First-principles data

According to r²SCAN, Al on C's site in 4H-SiC [P63mc] (on the quasi-cubic site of C, net spin 0 μB at charge +5 and 1 μB at charge +4) (remark: it has rearranged away from the named sites; an unsure charge correction; one charge would lose its carrier to a band; such values missed their lab check) has an emission FWHM at 0 K for electron capture in charge state +5 of 0.38 eV.
At the harmonic transition-state theory on optB88-vdW//rev-vdW-DF2 level, RuH₂(PF₃)₄* dissociation to RuH₂(PF₃)₃* and PF₃* on Al-precovered, Al-terminated RuAl(100) (14.9 added atoms/nm²) (A = 1.61 nm²) (remark: the same calculation in rev-vdW-DF2 missed its lab check on clean surfaces' barriers; the layer is metastable; may be too fast, as any rise to the separated fragments isn't counted) shows a 200 °C forward rate constant, log10(k/s⁻¹) of 7.4, a 300 °C forward rate constant, log10(k/s⁻¹) of 8.5, a 400 °C forward rate constant, log10(k/s⁻¹) of 9.3 and a log10 of the reactive sticking coefficient at 300 °C of -2.4.